## scandium aluminum telluride Sc6AlTe2 in P-62m
r2SCAN results
remark: metallic, and in good metals electrons carry most of the heat
bulk over shear modulus: 1.72
longitudinal sound speed: 5.34 km/s
transverse sound speed: 3.06 km/s
mean sound speed: 3.40 km/s
Debye temperature: 356 K
minimum lattice thermal conductivity: 0.79 W/(m K)

## C3H10Br3HgN in P21/c
r2SCAN+rVV10 results
bulk over shear modulus: 2.49
longitudinal sound speed: 2.27 km/s
transverse sound speed: 1.16 km/s
mean sound speed: 1.30 km/s
Debye temperature: 162 K
minimum lattice thermal conductivity: 0.45 W/(m K)

## Co2Ni3Cu intermetallic in P4/mmm
r2SCAN results
remark: metallic, and in good metals electrons carry most of the heat
bulk over shear modulus: 2.43
longitudinal sound speed: 5.95 km/s
transverse sound speed: 3.07 km/s
mean sound speed: 3.44 km/s
Debye temperature: 464 K
minimum lattice thermal conductivity: 1.4 W/(m K)

## Hf6AuSn in Pm-3
r2SCAN results
remark: metallic, and in good metals electrons carry most of the heat
bulk over shear modulus: 1.72
longitudinal sound speed: 4.01 km/s
transverse sound speed: 2.29 km/s
mean sound speed: 2.55 km/s
Debye temperature: 276 K
minimum lattice thermal conductivity: 0.63 W/(m K)

## platinum indium gallium oxide PtIn6Ga2O8 in Fm-3m
r2SCAN results
bulk over shear modulus: 2.43
longitudinal sound speed: 5.43 km/s
transverse sound speed: 2.80 km/s
mean sound speed: 3.14 km/s
Debye temperature: 380 K
minimum lattice thermal conductivity: 1.0 W/(m K)

## La3Ru2Cu in P4/mmm
r2SCAN results
remark: metallic, and in good metals electrons carry most of the heat
bulk over shear modulus: 4.00
longitudinal sound speed: 3.51 km/s
transverse sound speed: 1.52 km/s
mean sound speed: 1.72 km/s
Debye temperature: 180 K
minimum lattice thermal conductivity: 0.45 W/(m K)

## strontium iridium arsenide SrIr2As2 in I4/mmm
r2SCAN results
remark: metallic, and in good metals electrons carry most of the heat
bulk over shear modulus: 3.28
longitudinal sound speed: 3.68 km/s
transverse sound speed: 1.71 km/s
mean sound speed: 1.93 km/s
Debye temperature: 211 K
minimum lattice thermal conductivity: 0.53 W/(m K)

## PdAgZn4 intermetallic in C2/m
r2SCAN results
remark: metallic, and in good metals electrons carry most of the heat
bulk over shear modulus: 3.90
longitudinal sound speed: 4.15 km/s
transverse sound speed: 1.82 km/s
mean sound speed: 2.05 km/s
Debye temperature: 251 K
minimum lattice thermal conductivity: 0.73 W/(m K)

## SrTi2F11 in P-1
r2SCAN results
bulk over shear modulus: 1.47
longitudinal sound speed: 4.23 km/s
transverse sound speed: 2.53 km/s
mean sound speed: 2.80 km/s
Debye temperature: 342 K
minimum lattice thermal conductivity: 0.87 W/(m K)

## NbFeCo2 intermetallic in P4/mmm
r2SCAN results
remark: metallic, and in good metals electrons carry most of the heat
bulk over shear modulus: 1.98
longitudinal sound speed: 6.10 km/s
transverse sound speed: 3.35 km/s
mean sound speed: 3.73 km/s
Debye temperature: 471 K
minimum lattice thermal conductivity: 1.3 W/(m K)

## Zr2AsTe2 in R-3m
r2SCAN+rVV10 results
remark: metallic, and in good metals electrons carry most of the heat
bulk over shear modulus: 1.52
longitudinal sound speed: 3.53 km/s
transverse sound speed: 2.09 km/s
mean sound speed: 2.31 km/s
Debye temperature: 232 K
minimum lattice thermal conductivity: 0.49 W/(m K)

## yttrium nickel zinc boride YNi3ZnB in P6/mmm
r2SCAN results
remark: metallic, and in good metals electrons carry most of the heat
bulk over shear modulus: 2.11
longitudinal sound speed: 5.81 km/s
transverse sound speed: 3.13 km/s
mean sound speed: 3.50 km/s
Debye temperature: 446 K
minimum lattice thermal conductivity: 1.2 W/(m K)